Task: estimate the r2SCAN+rVV10 result for the reaction La-O + H2 → La-H + H-O of one molecule with one La-O bond in amorphous La2O3 (at one 2.31 Å bond picked as typical, with the attacked La bonded to 5 O, and the leaving O to 4 La at angles of 98°, 103° and 124° to the bond) (remark: a learned potential made the glass; other bonds change too; the attacked bond doesn't fully break).
Answer: zero-point energy (ZPE) contribution to the transition state energy, referenced to the isolated molecule and the empty glass 0.14 eV and reaction-energy zero-point correction ΔZPE (free gas and pristine glass as reference) 0.21 eV

Task: estimate the r2SCAN+rVV10 result for the reaction Al-O + CH3OH → Al-OCH3 + H-O of one molecule with one Al-O bond in LaAlO3 glass (one representative bond, r = 1.75 Å, attacked atom Al (neighbors O ×4), leaving atom O (neighbors Al ×2, La ×2, angles to the bond 85°/121°/126°)) (remark: a learned potential made the glass; other bonds change too; the attacked bond doesn't fully break; a higher saddle may lie on the way).
Answer: zero-point energy (ZPE) contribution to the transition state energy, referenced to the isolated molecule and the empty glass 0.11 eV

Task: estimate the r2SCAN+rVV10 result for the reaction Si-Si + H2S → Si-SH + H-Si of one molecule with one Si-Si bond in hydrogenated amorphous silicon, with 10% H (modelled as H12Si108) (at one 2.39 Å bond picked for a low transition state, with the attacked Si bonded to 4 Si, and the leaving Si to 4 Si at angles of 94°, 120° and 124° to the bond) (remark: a learned potential made the glass; other bonds change too; some cells of the glass have a lower form).
Answer: zero-point energy (ZPE) contribution to the transition state energy, referenced to the isolated molecule and the empty glass -0.05 eV

Task: estimate the r2SCAN+rVV10 result for the reaction Si-N + HCl → Si-Cl + H-N of one molecule with one Si-N bond in Si4O5N2 glass (for one typical Si–N bond of length 1.71 Å, Si bound to 1 O and 3 N, departing N bound to 3 Si, Si–N–Si angles of 113° and 119° to this bond) (remark: a learned potential made the glass; the highest of 2 saddles; the attacked bond doesn't fully break).
Answer: zero-point energy (ZPE) contribution to the transition state energy, referenced to the isolated molecule and the empty glass 0.02 eV